HSE gives N4NbRuTi2 (space group P3m1) (on the lattice of NbMo2RuN4) a calculated band gap E_g of 0.00 eV.
r²SCAN gives BePb3S2Te2 (space group R3m) a formation energy from the elements of -0.42 eV/atom.
HSE gives Mg2O4Si (space group Cmc21) (at 5 GPa) a calculated band gap E_g of 7.07 eV. In experiments on Mg2O4Si (forsterite, Pnma) at ambient pressure, the band gap is 8.7 eV (300 K, normal-incidence specular reflectance).
r²SCAN predicts that BMoW (space group Cmcm) (remark: doubtful) has an unscreened plasma energy averaged over polarisation directions of 5.571 eV.